Formula & Symmetry & Case & Functional & Remark & Result \\
\hline
zincite (zinc(II) oxide) & - & Al-N pair (Al_Zn–N_O), charge state 0 & DFT-r2SCAN & such values missed their lab check & average change in oxygen 1s binding energy from its perfect-crystal value for 3 atoms 2.3 Å from the defect center (initial-state approximation) 0.29 eV; O 1s initial-state CLS (binding-energy scale, perfect-crystal reference) of one atom at a distance of 3.1 Å from the defect centre -0.13 eV \\
wurtzite AlN co-doped with Li (12.5% of cation sites) and Hf (25% of cation sites) & - & relaxed lattice parameters and positions (zero stress), one Al30Hf12Li6N48 SQS, no configurational averaging & DFT (LDA) & - & open-circuit LA velocity along c, vL^D 6.28 km s⁻¹ \\
molybdenum digermanide & Pnma, No. 62 & r2SCAN cell and atomic positions, with c > a > b & DFT-HSE06 & its Fermi surface is small, so slight doping could change this greatly & specific Sharvin conductance, (001) plane 0.0399 ×10¹⁵ S/m²; specific Sharvin conductance, (100) plane 0.0447 ×10¹⁵ S/m²; specific Sharvin conductance, (010) plane 0.0403 ×10¹⁵ S/m²; specific Sharvin conductance, (110) plane 0.0414 ×10¹⁵ S/m²; specific Sharvin conductance, (101) plane 0.0443 ×10¹⁵ S/m²; specific Sharvin conductance, (011) plane 0.0409 ×10¹⁵ S/m² \\
aqueous-phase rupture of the Si–O linkage by H3PO4 in gallium silicate modeled as the cluster Si(OH)3-OGa(OH)2(H2O) & - & 3 extra explicit H2O, [etchant] = 1 M, associative pathway & ωB97M-V/C-PCM//B3LYP-D4 & this method missed its lab check; the change with temperature is unreliable; the metal has fewer neighbors than in many solids, so may react far more easily than its film; the metal may hold too few waters; forms with a further bridge, which can be much lower, were left out & log10 of the Eyring rate constant per bond (s⁻¹) at 80 °C and 1 M etchant 1.8; log10 of the Eyring rate constant per bond (s⁻¹) at 160 °C and 1 M etchant 2.5 \\
Ni & Fm-3m & C migration by the interstitial mechanism, ferromagnetic, at the highest saddle for diffusion in three dimensions, C next to 4 Ni & RPBE & - & lower local-mode energy ħω_⊥ of carbon transverse to the path (frozen host) 79 meV; energy ħω of the higher of the two C modes transverse to the diffusion path (frozen lattice) 79 meV \\
elementary step N2H4* + F* → NH2NH* + HF* on Mo(321) & - & - & harmonic transition-state theory on rev-vdW-DF2 & this method missed its lab check on barriers & log10 of the forward rate constant in site⁻¹ s⁻¹ at 200 °C and unit coverages 0.1; log10 of the forward rate constant in site⁻¹ s⁻¹ at 300 °C and unit coverages 2.4; log10 of the forward rate constant in site⁻¹ s⁻¹ at 400 °C and unit coverages 4.1; base-10 logarithm of the per-site reverse rate constant in s⁻¹ at 300 °C and unit coverages 10.0 \\
an isolated pair of neutral Ca and V atoms & - & lowest electronic state found, classical scattering by the repulsive part of the potential, V striking Ca at rest, by laboratory energy & scalar-relativistic r2SCAN & not checked against measurements & Sn at 227 eV 363 eV Å²; Sn at 681 eV 632 eV Å²; Sn at 2271 eV 1080 eV Å²; Sn at 6813 eV 1510 eV Å² \\
In-Ga-Zn oxide (amorphous, 2:1:1 metal atomic ratio) & - & H atom (neighbours Zn at 1.67 Å (which has 3 O), In at 1.83 Å (4 O); nearest O at 2.32 and 2.72 Å) at an O vacancy holding one H (charge 0; as H on metal; the missing O was bonded to 3 In and 1 Zn; nearest metals Ga at 1.7 Å, In at 1.8 Å, In at 2.3 Å, Zn at 2.9 Å and In at 3.6 Å) & LAK on r2SCAN geometries & not checked against measurements; a learned potential made the glass; this form is never the stable one in HSE06 & isotropic hyperfine coupling a_iso(¹H) 8.5 MHz; smallest-magnitude eigenvalue of the ¹H hyperfine matrix 7.0 MHz; second-strongest principal hyperfine coupling to the hydrogen-1 nucleus 7.7 MHz; ¹H A-tensor principal value (largest by absolute value) 10.9 MHz \\
gas-phase oxidative addition Ir(C2H4)Cp + SiH2Cl2 → Ir(SiH2Cl)(C2H4)CpCl & - & - & ωB97X-D3(BJ) & - & S(products) − S(reactants) at 298 K and 1 bar -182.3 J/(mol K); ΔZPE of reaction 11.6 kJ mol⁻¹ \\
aqueous etch step in which water breaks the Ge-O bond of Ge(OH)3-OSiH3 (cluster model for SiGe oxide) & - & alternative associative route rather than the lowest found, in neat water with 3 additional explicit waters & ωB97M-V/SMD//B3LYP-D4 & this method missed its lab check & largest free energy barrier at 25 °C measured from the reactants or any preceding minimum 51.9 kJ mol⁻¹ \\
gas-phase reaction WCl5(OEt) → WCl5 + OEt & - & - & r2SCAN-D4//PBE0-D3(BJ) & not checked against measurements; spin-orbit coupling is treated only roughly & BDE_298 282.3 kJ mol⁻¹ \\
surface reaction CH2NH_ads → CHNH_ads + H_ads on TiN(100), N/Ti termination & - & - & optB88-vdW//rev-vdW-DF2 & not checked against measurements & ΔE_rxn (species adsorbed separately) 0.62 eV \\